Compound & Space group & Case & Method & Remark & ²⁷Al isotropic hyperfine coupling constant [MHz] & b(²⁷Al) = (A$_∥$ − A$_{iso}$)/2 [MHz] \\
\hline
wurtzite AlN & No. 186 & nitrogen–nitrogen defect pair ($\mathrm{N_{i}}$–$\mathrm{N_{i}}$), charge -1, spin 1/2, about C1 symmetry, nucleus: Al with 4 N at 1.80 to 1.86 Å, 2.58 Å from the atom with the most spin & PBEsol on HSE06 geometries & the isotropic part lacks core polarization & 33.9 & 2.95 \\
θ-Al$_2$O$_3$ & - & nitrogen–nitrogen defect pair (NO–NO), charge -1, spin 1/2, on the O site with 3 Al at a mean 1.79 Å and the O site with 3 Al at a mean 1.79 Å, about C2h symmetry, nucleus: Al with 1 N at 1.85 Å and 5 O at 1.90 to 2.05 Å, 1.85 Å from the atom with the most spin, mean of 2 alike & PBEsol on HSE06 geometries & this charge is never the stable one; the isotropic part lacks core polarization & -17.5 & -0.78 \\